First-principles data

Crystal  System  Theory  Remark  Result
an O vacancy in amorphous In-Sn oxide (In:Sn = 1:1)  mean over sites  DD-PBE0 + transition-state theory with r2SCAN prefactors  a learned potential made the glass; not checked against measurements  log₁₀ Γv (Γv in s⁻¹), minimum-barrier vacancy hop, charge +2, T = 100 °C 4.3; log₁₀ Γv (Γv in s⁻¹), minimum-barrier vacancy hop, charge +2, T = 250 °C 6.8; log₁₀ Γv (Γv in s⁻¹), minimum-barrier vacancy hop, charge +2, T = 400 °C 8.2
oxygen vacancy in amorphous indium–gallium–zinc oxide (In:Ga:Zn atomic ratio 1:1:4)  per-site values, averaged  DD-PBE0 + transition-state theory with r2SCAN prefactors  a learned potential made the glass; not checked against measurements; in r2SCAN it would probably ionise first at most sites; a larger cell would probably lower r2SCAN's barrier at most sites  log₁₀ Γv (Γv in s⁻¹), minimum-barrier vacancy hop, charge 0, T = 400 °C -0.8
an interstitial H2 molecule in amorphous In-Ga oxide (In:Ga = 1:2)  mean over sites beside voids  HSE06 + transition-state theory with r2SCAN prefactors  a learned potential made the glass; not checked against measurements  log10(Γ/s⁻¹) for H2 site-to-site hopping via the lowest barrier, q = 0, T = 100 °C -0.3; log10(Γ/s⁻¹) for H2 site-to-site hopping via the lowest barrier, q = 0, T = 250 °C 3.3; log10(Γ/s⁻¹) for H2 site-to-site hopping via the lowest barrier, q = 0, T = 400 °C 5.3
V_O containing one H in amorphous In_3Ga_2Zn_1O_x  per-site values, averaged  DD-PBE0 + transition-state theory with r2SCAN prefactors  a learned potential made the glass; not checked against measurements; in r2SCAN it would probably ionise first at some sites  log10 rate constant (s⁻¹) at 100 °C for M–H → M′–H transfer over the lowest barrier, q = +1 -7.6; log10 rate constant (s⁻¹) at 250 °C for M–H → M′–H transfer over the lowest barrier, q = +1 -1.6
Cl interstitial in amorphous In-Ga-Zn-O (In:Ga:Zn = 5:1:6)  per-site values, averaged  HISS + transition-state theory with r2SCAN prefactors  a learned potential made the glass; not checked against measurements; a lower hop is often missed; one hop doesn't show how mobile it is  log10 ν for the lowest-barrier Cl move to another site, ν in s⁻¹, q = -1, at 100 °C -8.6; log10 ν for the lowest-barrier Cl move to another site, ν in s⁻¹, q = -1, at 250 °C -2.4; log10 ν for the lowest-barrier Cl move to another site, ν in s⁻¹, q = -1, at 400 °C 1.1
an interstitial H2 molecule in amorphous Ga-Zn oxide (Ga:Zn = 2:1)  mean over sites beside voids  DD-PBE0 + transition-state theory with r2SCAN prefactors  a learned potential made the glass; not checked against measurements  lg of the lowest-barrier H2 → metal–H + hydroxyl rate in s⁻¹, 0 charge state, 100 °C 1.7
O interstitial in amorphous In-Ga-Zn-O (In:Ga:Zn = 4:1:1)  per-site values, averaged  HSE06 (relaxed in HSE06) + transition-state theory with r2SCAN prefactors  a learned potential made the glass; not checked against measurements; it may sooner change its charge at most sites; a lower hop is often missed  log10 Γ for the lowest-barrier hop of the extra oxide ion, Γ in s⁻¹, q = -2, 100 °C 0.4; log10 Γ for the lowest-barrier hop of the extra oxide ion, Γ in s⁻¹, q = -2, 250 °C 4.1; log10 Γ for the lowest-barrier hop of the extra oxide ion, Γ in s⁻¹, q = -2, 400 °C 6.1
interstitial O in amorphous InGaZnO4 of low density (5.24 g/cm³)  mean over sites  r2SCAN + transition-state theory  a learned potential made the glass; not checked against measurements; it may sooner change its charge at some sites; a lower hop is often missed  log10 Γ for the lowest-barrier hop of the extra oxide ion, Γ in s⁻¹, q = -2, 100 °C 1.2; log10 Γ for the lowest-barrier hop of the extra oxide ion, Γ in s⁻¹, q = -2, 250 °C 4.5; log10 Γ for the lowest-barrier hop of the extra oxide ion, Γ in s⁻¹, q = -2, 400 °C 6.3